Simulation summary

compound	system	functional	remark	C_Q (e²qQ/h) of ⁷¹Ga [MHz]	η (EFG)
amorphous InGaZnO4 (cooled at 270 K/ps)	Ga atom (bonded to 5 O at 1.87 to 2.03 Å), defect-free, quenched sample 1	DFT-r2SCAN	such values missed their lab check; a learned potential made the glass	12.6	0.40